Calculated properties

[r2SCAN+rVV10] rhombohedral BiIn₄S₈Sn (R3m): plasma frequency = 2.13 eV, rms Fermi velocity = 5.14 ×10⁵ m/s, resistivity times mean free path = 57.1 ×10⁻¹⁶ Ω m², lowest plasma frequency = 1.75 eV, highest plasma frequency = 2.74 eV, resistivity times mean free path along best axis = 37.6 ×10⁻¹⁶ Ω m²
[DFT-r2SCAN] tetragonal LuPd₂Si₂ (I4/mmm): plasma frequency = 5.61 eV, rms Fermi velocity = 6.93 ×10⁵ m/s, resistivity times mean free path = 11.0 ×10⁻¹⁶ Ω m², lowest plasma frequency = 4.77 eV, highest plasma frequency = 7.00 eV, resistivity times mean free path along best axis = 7.55 ×10⁻¹⁶ Ω m²
[DFT-r2SCAN] orthorhombic CrFeMo (Imma): plasma frequency = 2.55 eV, rms Fermi velocity = 1.74 ×10⁵ m/s, resistivity times mean free path = 14.4 ×10⁻¹⁶ Ω m², lowest plasma frequency = 2.51 eV, highest plasma frequency = 2.60 eV, resistivity times mean free path along best axis = 13.5 ×10⁻¹⁶ Ω m²
[DFT-r2SCAN] orthorhombic Co₂Zn₉Zr₃ (Immm): plasma frequency = 3.25 eV, rms Fermi velocity = 3.58 ×10⁵ m/s, resistivity times mean free path = 18.4 ×10⁻¹⁶ Ω m², lowest plasma frequency = 2.55 eV, highest plasma frequency = 3.55 eV, resistivity times mean free path along best axis = 15.5 ×10⁻¹⁶ Ω m²
[DFT-r2SCAN] DyH2 (Fm-3m): plasma frequency = 4.84 eV, rms Fermi velocity = 7.06 ×10⁵ m/s, resistivity times mean free path = 14.9 ×10⁻¹⁶ Ω m²
[DFT-r2SCAN] monoclinic Ag₅Cu (C2/m): plasma frequency = 8.80 eV, rms Fermi velocity = 13.7 ×10⁵ m/s, resistivity times mean free path = 8.84 ×10⁻¹⁶ Ω m², lowest plasma frequency = 8.63 eV, highest plasma frequency = 8.92 eV, resistivity times mean free path along best axis = 8.45 ×10⁻¹⁶ Ω m²
[DFT-r2SCAN] tetragonal Ge₃Ni₁₂Ti (P4/mmm): plasma frequency = 1.78 eV, rms Fermi velocity = 1.59 ×10⁵ m/s, resistivity times mean free path = 28.1 ×10⁻¹⁶ Ω m², lowest plasma frequency = 1.54 eV, highest plasma frequency = 1.89 eV, resistivity times mean free path along best axis = 26.3 ×10⁻¹⁶ Ω m²
[r2SCAN+U] orthorhombic CoIrO₈Sc₂ (Cmmm): plasma frequency = 1.26 eV, rms Fermi velocity = 1.67 ×10⁵ m/s, resistivity times mean free path = 56.8 ×10⁻¹⁶ Ω m², lowest plasma frequency = 1.16 eV, highest plasma frequency = 1.39 eV, resistivity times mean free path along best axis = 46.8 ×10⁻¹⁶ Ω m²